{"compound": "ScIr3Si7", "space_group": "R-3c", "method": "DFT (r2SCAN)", "spectral reflectance R(λ) at 450 nm [%]": 47, "spectral reflectance R(λ) at 550 nm [%]": 47, "spectral reflectance R(λ) at 633 nm [%]": 45, "spectral reflectance R(λ) at 650 nm [%]": 46}
{"compound": "WMo6", "space_group": "I4/mmm", "method": "DFT (r2SCAN)", "spectral reflectance R(λ) at 450 nm [%]": 60, "spectral reflectance R(λ) at 550 nm [%]": 58, "spectral reflectance R(λ) at 633 nm [%]": 59, "spectral reflectance R(λ) at 650 nm [%]": 59}
{"compound": "LaY3B24", "space_group": "Pmmm", "method": "DFT (r2SCAN)", "spectral reflectance R(λ) at 450 nm [%]": 27, "spectral reflectance R(λ) at 550 nm [%]": 16, "spectral reflectance R(λ) at 633 nm [%]": 6, "spectral reflectance R(λ) at 650 nm [%]": 11}
{"compound": "HfNiSi", "space_group": "Pnma", "method": "DFT (r2SCAN)", "spectral reflectance R(λ) at 450 nm [%]": 45, "spectral reflectance R(λ) at 550 nm [%]": 51, "spectral reflectance R(λ) at 633 nm [%]": 54, "spectral reflectance R(λ) at 650 nm [%]": 55}
{"compound": "Ac4RhPtBr2", "space_group": "P2/m", "method": "r²SCAN+rVV10", "spectral reflectance R(λ) at 450 nm [%]": 29, "spectral reflectance R(λ) at 550 nm [%]": 30, "spectral reflectance R(λ) at 633 nm [%]": 41, "spectral reflectance R(λ) at 650 nm [%]": 43}
{"compound": "Mg2Rh4InGe", "space_group": "P4/mmm", "method": "DFT (r2SCAN)", "spectral reflectance R(λ) at 450 nm [%]": 46, "spectral reflectance R(λ) at 550 nm [%]": 53, "spectral reflectance R(λ) at 633 nm [%]": 52, "spectral reflectance R(λ) at 650 nm [%]": 52}
{"compound": "ordered Mg3In0.5Ga0.5", "space_group": "P4/mmm", "method": "DFT (r2SCAN)", "spectral reflectance R(λ) at 450 nm [%]": 81, "spectral reflectance R(λ) at 550 nm [%]": 80, "spectral reflectance R(λ) at 633 nm [%]": 83, "spectral reflectance R(λ) at 650 nm [%]": 84}
{"compound": "BaLa5In4", "space_group": "P4/mmm", "method": "DFT (r2SCAN)", "spectral reflectance R(λ) at 450 nm [%]": 56, "spectral reflectance R(λ) at 550 nm [%]": 58, "spectral reflectance R(λ) at 633 nm [%]": 57, "spectral reflectance R(λ) at 650 nm [%]": 58}
{"compound": "La3Rh2Sn7", "space_group": "Cmmm", "method": "DFT (r2SCAN)", "spectral reflectance R(λ) at 450 nm [%]": 49, "spectral reflectance R(λ) at 550 nm [%]": 55, "spectral reflectance R(λ) at 633 nm [%]": 54, "spectral reflectance R(λ) at 650 nm [%]": 54}
{"compound": "HfAgZn", "space_group": "P-6m2", "method": "DFT (r2SCAN)", "spectral reflectance R(λ) at 450 nm [%]": 55, "spectral reflectance R(λ) at 550 nm [%]": 62, "spectral reflectance R(λ) at 633 nm [%]": 66, "spectral reflectance R(λ) at 650 nm [%]": 66}
{"compound": "Sr2PdCu3Sb4", "space_group": "P-4m2", "method": "DFT (r2SCAN)", "spectral reflectance R(λ) at 450 nm [%]": 43, "spectral reflectance R(λ) at 550 nm [%]": 36, "spectral reflectance R(λ) at 633 nm [%]": 38, "spectral reflectance R(λ) at 650 nm [%]": 40}
{"compound": "Sc5SnBi4", "space_group": "I4/m", "method": "r²SCAN+rVV10", "spectral reflectance R(λ) at 450 nm [%]": 46, "spectral reflectance R(λ) at 550 nm [%]": 44, "spectral reflectance R(λ) at 633 nm [%]": 44, "spectral reflectance R(λ) at 650 nm [%]": 44}
{"compound": "RuRhPd2", "space_group": "R3m", "method": "DFT (r2SCAN)", "spectral reflectance R(λ) at 450 nm [%]": 71, "spectral reflectance R(λ) at 550 nm [%]": 73, "spectral reflectance R(λ) at 633 nm [%]": 73, "spectral reflectance R(λ) at 650 nm [%]": 74}
{"compound": "Ti2Nb2VB6", "space_group": "Cmmm", "method": "DFT (r2SCAN)", "spectral reflectance R(λ) at 450 nm [%]": 46, "spectral reflectance R(λ) at 550 nm [%]": 47, "spectral reflectance R(λ) at 633 nm [%]": 51, "spectral reflectance R(λ) at 650 nm [%]": 51}
{"compound": "Ca2Zn4GaGe3", "space_group": "P-4m2", "method": "DFT (r2SCAN)", "spectral reflectance R(λ) at 450 nm [%]": 56, "spectral reflectance R(λ) at 550 nm [%]": 47, "spectral reflectance R(λ) at 633 nm [%]": 48, "spectral reflectance R(λ) at 650 nm [%]": 49}
{"compound": "rhombohedral Ni3Se2", "space_group": "R32", "method": "DFT (r2SCAN)", "spectral reflectance R(λ) at 450 nm [%]": 51, "spectral reflectance R(λ) at 550 nm [%]": 60, "spectral reflectance R(λ) at 633 nm [%]": 63, "spectral reflectance R(λ) at 650 nm [%]": 63}
{"compound": "Y2AgIn2", "space_group": "C2/m", "method": "DFT (r2SCAN)", "spectral reflectance R(λ) at 450 nm [%]": 39, "spectral reflectance R(λ) at 550 nm [%]": 42, "spectral reflectance R(λ) at 633 nm [%]": 48, "spectral reflectance R(λ) at 650 nm [%]": 50}
{"compound": "ScCuIn", "space_group": "P-6m2", "method": "DFT (r2SCAN)", "spectral reflectance R(λ) at 450 nm [%]": 38, "spectral reflectance R(λ) at 550 nm [%]": 44, "spectral reflectance R(λ) at 633 nm [%]": 56, "spectral reflectance R(λ) at 650 nm [%]": 58}
{"compound": "La5RuIr2", "space_group": "Cm", "method": "DFT (r2SCAN)", "spectral reflectance R(λ) at 450 nm [%]": 49, "spectral reflectance R(λ) at 550 nm [%]": 52, "spectral reflectance R(λ) at 633 nm [%]": 53, "spectral reflectance R(λ) at 650 nm [%]": 53}
{"compound": "Sc2SnAs", "space_group": "Cmcm", "method": "DFT (r2SCAN)", "spectral reflectance R(λ) at 450 nm [%]": 42, "spectral reflectance R(λ) at 550 nm [%]": 45, "spectral reflectance R(λ) at 633 nm [%]": 46, "spectral reflectance R(λ) at 650 nm [%]": 46}
{"compound": "Nb2AuAl", "space_group": "I4/mmm", "method": "DFT (r2SCAN)", "spectral reflectance R(λ) at 450 nm [%]": 55, "spectral reflectance R(λ) at 550 nm [%]": 54, "spectral reflectance R(λ) at 633 nm [%]": 56, "spectral reflectance R(λ) at 650 nm [%]": 56}
{"compound": "MgCo4Zn8", "space_group": "I4/mmm", "method": "DFT (r2SCAN)", "spectral reflectance R(λ) at 450 nm [%]": 52, "spectral reflectance R(λ) at 550 nm [%]": 52, "spectral reflectance R(λ) at 633 nm [%]": 55, "spectral reflectance R(λ) at 650 nm [%]": 56}
{"compound": "Ca2YSc", "space_group": "P4mm", "method": "DFT (r2SCAN)", "spectral reflectance R(λ) at 450 nm [%]": 50, "spectral reflectance R(λ) at 550 nm [%]": 64, "spectral reflectance R(λ) at 633 nm [%]": 67, "spectral reflectance R(λ) at 650 nm [%]": 66}
{"compound": "Cu5Au6Al", "space_group": "P2/m", "method": "DFT (r2SCAN)", "spectral reflectance R(λ) at 450 nm [%]": 51, "spectral reflectance R(λ) at 550 nm [%]": 66, "spectral reflectance R(λ) at 633 nm [%]": 77, "spectral reflectance R(λ) at 650 nm [%]": 80}
{"compound": "HfRh7As2", "space_group": "I4/mmm", "method": "DFT (r2SCAN)", "spectral reflectance R(λ) at 450 nm [%]": 55, "spectral reflectance R(λ) at 550 nm [%]": 58, "spectral reflectance R(λ) at 633 nm [%]": 57, "spectral reflectance R(λ) at 650 nm [%]": 57}
{"compound": "MgNbPd4", "space_group": "C2/m", "method": "DFT (r2SCAN)", "spectral reflectance R(λ) at 450 nm [%]": 59, "spectral reflectance R(λ) at 550 nm [%]": 56, "spectral reflectance R(λ) at 633 nm [%]": 57, "spectral reflectance R(λ) at 650 nm [%]": 56}
{"compound": "Nd2BiN", "space_group": "P4/nmm", "method": "r²SCAN+rVV10", "spectral reflectance R(λ) at 450 nm [%]": 39, "spectral reflectance R(λ) at 550 nm [%]": 39, "spectral reflectance R(λ) at 633 nm [%]": 37, "spectral reflectance R(λ) at 650 nm [%]": 36}
{"compound": "VNiRuGe", "space_group": "I-4m2", "method": "DFT (r2SCAN)", "spectral reflectance R(λ) at 450 nm [%]": 60, "spectral reflectance R(λ) at 550 nm [%]": 56, "spectral reflectance R(λ) at 633 nm [%]": 56, "spectral reflectance R(λ) at 650 nm [%]": 55}
{"compound": "Ba2BiCuO6", "space_group": "I4/mmm", "method": "DFT (r2SCAN)", "spectral reflectance R(λ) at 450 nm [%]": 17, "spectral reflectance R(λ) at 550 nm [%]": 27, "spectral reflectance R(λ) at 633 nm [%]": 34, "spectral reflectance R(λ) at 650 nm [%]": 35}
{"compound": "Zr4FePt", "space_group": "I422", "method": "DFT (r2SCAN)", "spectral reflectance R(λ) at 450 nm [%]": 54, "spectral reflectance R(λ) at 550 nm [%]": 59, "spectral reflectance R(λ) at 633 nm [%]": 61, "spectral reflectance R(λ) at 650 nm [%]": 62}
{"compound": "TiCu3Au4", "space_group": "Pmma", "method": "DFT (r2SCAN)", "spectral reflectance R(λ) at 450 nm [%]": 66, "spectral reflectance R(λ) at 550 nm [%]": 59, "spectral reflectance R(λ) at 633 nm [%]": 58, "spectral reflectance R(λ) at 650 nm [%]": 57}
{"compound": "BaMgAgSb2", "space_group": "I-4m2", "method": "r²SCAN+rVV10", "spectral reflectance R(λ) at 450 nm [%]": 47, "spectral reflectance R(λ) at 550 nm [%]": 40, "spectral reflectance R(λ) at 633 nm [%]": 37, "spectral reflectance R(λ) at 650 nm [%]": 36}